Computed values

The (100) surface of CaLa5Au6 in Immm (7.9 Å film) was studied in DFT-PBEsol, where its WF equals 2.92 eV.